First-principles data

fct FePt(110) surface, 5.7 Å film by PET-OMat-S (machine-learned potential) => surface energy per unit area 2.21 J m⁻²
AuPS4(100) surface [No. 82], 13.1 Å film by r2SCAN (remark: doubtful: it includes the strain energy of another functional's geometry) => surface energy per unit area -0.24 J m⁻²
RhCo2 intermetallic [No. 71], (010) surface, 3.6 Å film by LDA (remark: doubtful: it includes the strain energy of another functional's geometry) => surface energy per unit area 2.82 J m⁻²
monoclinic HfO2(010) surface [No. 14], 5.2 Å film by SevenNet-0 (machine-learned potential) => surface energy per unit area 2.29 J m⁻²
modified-fluorite RuO2(110) surface, 5.1 Å film by r2SCAN => surface energy per unit area 1.95 J m⁻²
ScVSi2 (scandium vanadium silicide) [No. 26], (010) surface, 15.1 Å film by LDA (remark: doubtful: it includes the strain energy of another functional's geometry) => surface energy per unit area 2.24 J m⁻²
LiCaN (lithium calcium nitride) [No. 62], (010) surface, 7.3 Å film by PBEsol => surface energy per unit area 1.05 J m⁻²
alpha-quartz SiO2(0001) surface [No. 154], 5.4 Å film by non-SCC DFTB (tight binding) => surface energy per unit area 1.60 J m⁻²; vs measured: SiO2 (quartz, P3121): mean surface energy = 0.78 J/m² (powder)
PtNi3 intermetallic [No. 12], (100) surface, 4.2 Å film by SevenNet-0 (machine-learned potential) => surface energy per unit area 1.71 J m⁻²
TiSiN2O(010) surface [No. 9], 5.8 Å film by r2SCAN (remark: doubtful: it includes the strain energy of another functional's geometry) => surface energy per unit area 1.66 J m⁻²
AuCu3-type ScIn3 [Pm-3m], (111) surface, 5.1 Å film by LDA (remark: doubtful: it includes the strain energy of another functional's geometry) => surface energy per unit area 0.93 J m⁻²
AuCu3Sn4 intermetallic [No. 164], (10-10) surface, 7.4 Å film by PBEsol (remark: doubtful: it includes the strain energy of another functional's geometry) => surface energy per unit area 0.96 J m⁻²